## InGaZnO₄ (amorphous), O atom (bonded to 1 In, 1 Ga and 2 Zn; 3.17 Å from the defect) at interstitial H (charge -1; as a hydroxyl; nearest metals Ga at 2.6 Å, Zn at 2.6 Å, Zn at 2.8 Å, In at 2.9 Å and In at 3.1 Å)
LAK on r2SCAN geometries results
remark: such values missed their lab check; a learned potential made the glass; metals trap two of the electrons, and in HSE06 such forms are almost never as stable as charge +1
oxygen-17 quadrupolar coupling C_Q: -2.32 MHz

## amorphous Si3N4 with 4.3 NH2 and 4.3 NH per nm², bis(ethylcyclopentadienyl)ruthenium adsorbed on a full inhibitor layer of dichlorodimethylsilane (bound by SiMe2Cl2 + H* → SiC2H6Cl* + HCl; 2.6 per nm²), less one molecule per cell,, 1.16 nm² cell
r2SCAN+rVV10 results
remark: not checked against measurements; one patch of a glass that a learned potential made; the slab has a lower form
adsorption energy for molecular (undissociated) adsorption, negative if favourable: -0.93 eV

## gas-phase reaction Mo(NEt2)6 + NH3 → Mo(NH2)(NEt2)5 + HNEt2
transition-state theory on ωB97M(2)//PBE0-D3(BJ) results
remark: not checked against measurements; a species has a lower, rearranged form; the barrier from the reactants' complex may be much higher
log10 k_eff (s⁻¹) per molecule at 100 Pa co-reactant pressure and 200 °C: -32.0
log10 k_eff (s⁻¹) per molecule at 100 Pa co-reactant pressure and 300 °C: -26.1
log10 k_eff (s⁻¹) per molecule at 100 Pa co-reactant pressure and 400 °C: -22.0

## a-InGaZnO (In:Ga:Zn = 1:3:2), Ga atom (neighbours O at 1.82, 1.92 and 1.96 Å; nearest metal Zn at 3.07 Å; 1.81 Å from the defect) with the most spin in its sphere at an O vacancy holding one H (charge 0; as H on metal; the missing O was bonded to 1 In, 1 Ga and 1 Zn; nearest metals Zn at 1.8 Å, Ga at 1.8 Å, In at 2.5 Å, Ga at 3.1 Å and Zn at 3.2 Å)
LAK on r2SCAN geometries results
remark: not checked against measurements; a learned potential made the glass; the isotropic part lacks core polarization; this form is never the stable one in HSE06
⁶⁹Ga Fermi-contact hyperfine constant: 2949 MHz
smallest-magnitude principal component of the ⁶⁹Ga HFC tensor: 2872 MHz
⁶⁹Ga hyperfine coupling Ayy (intermediate-magnitude principal value): 2873 MHz
largest-magnitude ⁶⁹Ga A-tensor principal component: 3101 MHz

## Ir (Fm-3m), Ga on Ir's site
PBEsol + defect scattering theory results
dilute-limit defect resistivity per at.%: 3.91 μΩ cm per at.%

## amorphous In-Zn-O with In:Zn = 2:1, In atom (neighbours O at 2.12, 2.13, 2.19, 2.31 and 2.59 Å; H at 1.82 Å; nearest metal In at 3.19 Å; 1.82 Å from the defect) at an O vacancy holding two H (charge 0; as two H on metals; the missing O was bonded to 4 In; nearest metals In at 2.1 Å, In at 2.2 Å, In at 2.7 Å, In at 3.0 Å and In at 3.5 Å)
HSE06 on r2SCAN geometries results
remark: such values missed their lab check, which had only other elements; a learned potential made the glass; the structure isn't a minimum in HSE06
¹¹⁵In quadrupolar coupling constant C_Q: 412 MHz
EFG asymmetry parameter η: 0.29

## gaseous IrCp(CNMe), name: (cyclopentadienyl)(methyl isocyanide)iridium
ωB97M-V//ωB97X-D3(BJ) results
remark: a ground state's spin is unsure
iridium 5d content of the orbital vacated by vertical electron removal: 34 %
carbon 2p content of the orbital vacated by vertical electron removal: 32 %
iridium 6s content of the orbital vacated by vertical electron removal: 25 %
proportion of the orbital vacated on vertical ionisation lying outside the occupied shells of the free atoms: 5 %
hole-orbital RMS radius (vertical ionisation): 1.9 Å

## amorphous In-Ga-O with In:Ga = 3:1, O atom (bonded to 2 In and 2 Ga at 2.04 to 2.22 Å), defect-free, quenched sample 1
r²SCAN results
remark: such values missed their lab check; a learned potential made the glass
oxygen-17 quadrupolar coupling C_Q: 1.45 MHz
EFG asymmetry parameter η: 0.85

## monoclinic ZrO2 (P21/c), Cu on Zr's site, in its lowest form at each charge
HSE06 results
remark: not checked against measurements
ΔV_rel (q = -3, EF = EV): 7.1 Å3
relaxation volume in charge state -3 with the Fermi level at the conduction band minimum: 8.8 Å3
dΔE_f/dε for (001) in-plane biaxial strain (positive in tension), q = -3, εF = 0 at the VBM: -245 meV/%
first derivative of the defect formation energy with respect to tensile strain, [100] uniaxial stress, q = -3, Fermi level pinned at the top of the valence band: -141 meV/%

## NiCl₂(101̄4), reaction Ni(THF)* + 2 Cl* → Ni vacancy + NiCl2(THF)(g) at a top Ni atom (originally bonded to 5 Cl), 1.44 nm² cell
r2SCAN+rVV10 results
remark: not checked against measurements
energy cost of releasing the etch product from the surface into the gas phase: 3.46 eV

## AlN(10-10), with one OH on each top Al and one H on each top N, after adsorbing 1.1 HCl per nm², 0.93 nm² cell
r2SCAN+rVV10 results
remark: the starting surface has a lower form
broken backbonds per supercell: 0.0

## aqueous cleavage of the Zn-O bond of Zn(OH)(H2O)2-OZn(OH)(H2O)2 (a cluster model of an oxide of In, Ga, Zn or Sn, such as IGZO or ITO) by H2O2 (keeping its O-O bond), 3 further explicit waters, etchant at 1 mol/L, a path on which the metal first binds the new group
PBE0-D3(BJ)/SMD//B3LYP-D4 results
remark: this method missed its lab check; the metal has fewer neighbors than in many solids, so may react far more easily than its film; the metal may hold too few waters; ωB97M-V's barriers on metals are below measured ones; forms with a further bridge, which can be much lower, were left out
free energy of activation ΔG_act (25 °C, max. rise from reactants or any prior minimum): 35.6 kJ mol⁻¹
log10 of the Eyring rate constant per bond (s⁻¹) at 25 °C and 1 M etchant: 6.6

## the Al vacancy on fcc Al(210), ideal cut
RPBE results
remark: not checked against measurements; this ideal face wouldn't be stable in equilibrium
formation energy E_f, bulk reference: 0.03 eV

## gaseous (diethylamino)trimethylsilane (SiMe3(NEt2)), C atom (bonded to 3 H and C; one of 2 alike), isolated molecule
RPBE ΔSCF on r2SCAN+rVV10 geometries results
vacuum-referenced C 1s core-level binding energy calibrated against one experimental peak: 290.17 eV
C 1s XPS peak shift in binding energy, referenced to C with 4 bonded H neighbours in CH₄ vapour: -0.68 eV

## cubic Zr₃Cu₂Zn intermetallic (#227), r2SCAN structure
LAK + Boltzmann transport with a constant mean free path results
remark: the same calculation in r2SCAN missed its lab check
ordinary low-field Hall coefficient RH at 295 K (negative for electrons): -1.19 ×10⁻¹⁰ m³/C

## gaseous NHtBu, name: tert-butylaminyl radical
ωB97X-D3(BJ) results
Hirshfeld ρ_spin(C not bonded to H): 0.04
Hirshfeld spin on the NH unit: 0.85